Simulation summary

aqueous reaction of HF₂⁻ and NH₄⁺ with SiF₃-NHSiH₃ (a model cluster for Si3N4) that breaks the Si–N bond, 3 further explicit waters, etchant at 1 mol/L, its parts already together, associative path / r2SCAN-D4/SMD//B3LYP-D4 (remark: this method missed its lab check) / relative free energy of the product complex (PC) at 25 °C, with the sum of the isolated reactants set to zero -80.2 kJ mol⁻¹
Cu₂O (space group Pn3̄m), Mg atom occupying a Cu lattice site, charge +1, atom: O with 3 Cu at 1.85 to 1.87 Å and 1 Mg at 1.94 Å, 1.6 Å from the defect / HSE06 ΔSCF on r2SCAN geometries (remark: such values missed their lab check) / O 1s XPS chemical shift relative to the defect-free host 0.20 eV
gas-phase reaction Rh(iPr-amd)(cod) + NH3 → Rh(NH2)(cod) + HiPr-amd, cod: 1,5-cyclooctadiene, iPr-amd: N,N'-diisopropylacetamidinato / ωB97M-V//PBE0-D3(BJ) (remark: not checked against measurements) / reaction enthalpy change, ΔH_rxn (298 K) 140.3 kJ mol⁻¹ / ΔG (298 K, 1 bar) 122 kJ mol⁻¹ / ΔG (500 K, 1 bar) 107 kJ mol⁻¹ / ΔG (700 K, 1 bar) 92 kJ mol⁻¹
amorphous Ga2O3, O atom (bonded to 3 Ga; 3.31 Å from the defect) at an O vacancy holding one H (charge +1; as H on metal; the missing O was bonded to 3 Ga; nearest metals Ga at 1.8 Å, Ga at 1.9 Å, Ga at 2.4 Å, Ga at 3.3 Å and Ga at 3.6 Å) / r²SCAN (remark: not checked against measurements; a learned potential made the glass; without the cell's charged background, about 0.2 eV higher per unit of positive charge; with the core hole its sign may differ) / O 1s BE shift (initial state only) vs. mean O BE of the defect-free film -0.19 eV / initial-state O 1s core-level binding energy shift relative to the same atom in the defect-free structure 0.00 eV
elementary step SiHF₂* → SiF₂* + H* on the Si-terminated (011) surface of IrSi (axes b < a < c) / RPBE//rev-vdW-DF2 (remark: the barrier may be far too high, as the path may not begin at the reactant's lowest pose) / energy barrier for the surface reaction from the adsorbed initial state 0.47 eV
wurtzite AlN (space group P63mc), Si on N's site, in its lowest form at each charge / DD-r2SCAN (remark: not checked against measurements) / lowest eigenvalue of the elastic dipole tensor in charge state 0 (positive for lattice expansion) 20.4 eV / intermediate eigenvalue of the elastic dipole tensor in charge state 0 (positive for lattice expansion) 26.1 eV / P_1 in the 0 charge state (elastic dipole principal values ordered P_1 ≥ P_2 ≥ P_3, positive for dilatation of the crystal) 27.4 eV
GaF3(01-12) at its fivefold site, reaction Ga* + 3 F* + Hhfac(g) → Ga vacancy + GaF2(hfac)(g) + HF(g) at a top Ga atom (originally bonded to 5 F), 2.01 nm² cell / r2SCAN+rVV10 (remark: this method missed its lab check on which materials etch) / overall reaction energy per removed atom 3.90 eV
gaseous IrCl2Br, name: bromodichloroiridium / r2SCAN-D4//ωB97X-D3(BJ) (remark: not checked against measurements) / vertical IP 9.20 eV / electron affinity at the fixed neutral geometry 2.91 eV